DD-PBE0 on HSE06 geometries predicts that F on O's site next to Hf on Y's site in cubic Y2O3 [Ia-3] (charge -2, spin 1, on the Y site with 6 O at a mean 2.28 Å, about C1 symmetry, nucleus: Y with 6 O at 2.28 to 2.35 Å, 3.75 Å from the atom with the most spin) (remark: hardly checked against measurements for such a metal; the orbital term is left out, and may be large; the isotropic part lacks core polarization) has a ⁸⁹Y isotropic hyperfine coupling constant of -20.6 MHz and an axial component b of the ⁸⁹Y hyperfine tensor (where A∥ = a + 2b) of -1.08 MHz.